Computed values

Task: estimate the GGA-PBE result for NbTa4TiC6 (No. 8) (ε_[010] = -4.5%, uniaxial).
Answer: DOS near EF (about ±0.4 eV) 0.313 states/eV per atom, elastic strain energy 37.81 meV/atom and σ (uniaxial, tension positive) -24.68 GPa

Task: estimate the GGA-PBEsol result for NiCo2RuSi8 (No. 12) (-2% equibiaxial strain in (100)).
Answer: DOS near EF (about ±0.4 eV) 0.349 states/eV per atom, elastic strain energy 9.946 meV/atom and mean in-plane normal stress in the tension-positive convention -5.964 GPa

Task: estimate the TPSS result for Co6NbGe4Si2 (No. 187).
Answer: DOS near EF (about ±0.4 eV) 0.667 states/eV per atom

Task: estimate the GGA-PBEsol result for In2AuNi (No. 10) (+0.75% equibiaxial strain in (100)).
Answer: DOS near EF (about ±0.4 eV) 0.383 states/eV per atom and mean in-plane normal stress in the tension-positive convention 0.908 GPa

Task: estimate the GGA-PBE result for CaAgCoAs2 (I-4m2) (-1% biaxial strain in the (001) plane).
Answer: DOS near EF (about ±0.4 eV) 0.689 states/eV per atom, largest on-site spin moment 1.321 μB, elastic strain energy 0.601 meV/atom and mean in-plane normal stress in the tension-positive convention -0.460 GPa

Q: What does GFN1-xTB (tight binding) give for W3NbS7Se (No. 6) (+1.5% axial strain along [010] at fixed cross-section)?
A: The DOS near EF (about ±0.4 eV) is 0.329 states/eV per atom, the elastic strain energy is 2.109 meV/atom and the σ (uniaxial, tension positive) is 2.431 GPa.

Q: What does GGA-PBEsol give for Ta5C6 (No. 193)?
A: The DOS near EF (about ±0.4 eV) is 0.310 states/eV per atom.

Task: estimate the GGA-PBE result for AlGa5N5P (No. 156) (+4.5% equibiaxial strain in (0001)).
Answer: DOS near EF (about ±0.4 eV) 0.040 states/eV per atom, elastic strain energy 46.72 meV/atom and mean in-plane normal stress in the tension-positive convention 11.89 GPa